β-silicon nitride, Ti-vacancy pair (Ti_Si–V_N), on the N site with 3 Si neighbours at a mean 1.73 Å, net spin 0 μB at charge +3 and 1 μB at charge +2, in a metastable form at charge +2 by r²SCAN (remark: it has rearranged away from the named sites; one charge is never the lowest (negative U); such values missed their lab check) → emission width at 0 K (electron capture at charge +3) 0.49 eV
Al2Sc (Fd-3m), free-standing 2.4 nm thick (111) film, 21 atomic layers, both faces Al-terminated and cut 1.64 Å above the next Sc layer, 300 K, current along [10-1] by RPBE on rescaled r2SCAN geometries (remark: not checked against measurements) → ballistic conductance per width (Fermi level shifted by -0.2 eV) 15.1 G₀/nm, ballistic conductance per width (Fermi level shifted by -0.1 eV) 14.9 G₀/nm, ballistic conductance per width (Fermi level shifted by +0.1 eV) 10.8 G₀/nm, ballistic conductance per width (Fermi level shifted by +0.2 eV) 10.5 G₀/nm
amorphous multicomponent oxide with In, Ga and Zn cations in a mole ratio of 4:1:1, O atom (neighbours Ga at 1.83 Å (which has 4 O), Zn at 1.95 Å (4 O), In at 2.08 Å (6 O); 1.52 Å from the defect) at an O vacancy (charge +2; the missing O was bonded to 2 In and 1 Ga; nearest metals Ga at 2.2 Å, In at 2.3 Å, In at 2.4 Å, Zn at 3.0 Å and In at 3.0 Å), 1 eV broadening, energy scale calibrated to ZnO's measured peak by r2SCAN with half a core hole (remark: not checked against measurements; a learned potential made the glass; includes a lasting rearrangement of the glass) → peak cross-section of the O K-edge absorption (1st of 3 peaks) 1.27 Mb, peak cross-section of the O K-edge absorption (2nd of 3 peaks) 0.58 Mb, peak cross-section of the O K-edge absorption (3rd of 3 peaks) 0.56 Mb
diamond cubic silicon (Fd3̄m, no. 227), Au-Bi pair (Au_Si–Bi_Si), charge +1, spin 3/2, about C3v symmetry, nucleus: Si with 4 Si at 2.34 to 2.36 Å, 3.91 Å from the atom with the most spin, mean of 6 alike by DD-PBE0 on HSE06 geometries (remark: the ground state is unsure; the isotropic part lacks core polarization) → isotropic ²⁹Si hyperfine coupling a -2.23 MHz, axial ²⁹Si hyperfine coupling b (A∥ = a + 2b) -1.29 MHz